LDA (VWN) predicts that MgZn3Se2TeS (space group Cm) has a computed band gap E$_g$ of 1.06 eV.
HSE03 gives InIr(0 1 0) surface (space group C2/m, no. 12) (8.9 Å slab) a computed band gap E$_g$ of 0.00 eV.
rVV10 gives CaNbRh$_2$ (space group P4/mmm, no. 123) a computed band gap E$_g$ of 0.00 eV.
HSE12s gives MgO$_3$V(0 1 0) surface (space group Cmcm, no. 63) (15.2 Å slab) a computed band gap E$_g$ of 4.55 eV.
PBEsol+D3(BJ) gives Cu$_2$I$_3$Rb (space group Pnma, no. 62) a computed band gap E$_g$ of 1.92 eV.
r²SCAN+D3(BJ)-ATM+SOC gives As$_2$AuBa$_2$Cu(11$\bar{2}$0) surface (space group P$\bar{6}$m2, no. 187) (4.4 Å slab) a computed band gap E$_g$ of 0.97 eV.
hybrid DFT (HSE06) gives Al$_2$GaIn$_3$P$_3$Sb$_3$ (space group Pmm2, no. 25) a computed band gap E$_g$ of 0.65 eV.
hybrid DFT (HSE06) gives Ag$_2$InY$_3$(1 0 1) surface (space group P4/mmm, no. 123) (6.8 Å slab) a computed band gap E$_g$ of 0.00 eV.
AM05 gives Bi$_2$PTi$_6$ (space group P$\bar{6}$2m, no. 189) a computed band gap E$_g$ of 0.00 eV.
MS1 gives FrRbK2Cl4 (space group P2/m) a computed band gap E$_g$ of 5.45 eV.
hybrid DFT (HSE06) predicts that C$_2$Cr$_3$Mo$_2$ (space group C2/m, no. 12) has a computed band gap E$_g$ of 0.00 eV.
hybrid DFT (HSE06) predicts that Sr6TiMnSn2O14 (space group Amm2) has a computed band gap E$_g$ of 2.52 eV.
HISS gives Ga$_3$Ir$_2$RhZr$_3$(10$\bar{1}$0) surface (space group P$\bar{6}$2m, no. 189) (12.4 Å slab) a computed band gap E$_g$ of 0.00 eV.
hybrid DFT (HSE06) gives AlIn$_2$Sr$_2$(0 0 1) surface (space group C2/m, no. 12) (10.5 Å slab) a computed band gap E$_g$ of 0.00 eV.
HSEsol+SOC gives Pb3S2Se (space group Immm) a computed band gap E$_g$ of 0.23 eV.
DFT (LDA) gives C$_3$Ti$_2$V$_2$(0 1 0) surface (space group C2/m, no. 12) (7.5 Å slab) a computed band gap E$_g$ of 0.00 eV.